| formula | space group | functional | remark | formation energy [eV atom⁻¹] |
|---|---|---|---|---|
| YLuVAsO8 | I-4m2 | mBEEF | - | -2.97 |
| HfWGaC | P-3m1 | optB88-vdW | doubtful: it includes the strain energy of another functional's geometry | -0.42 |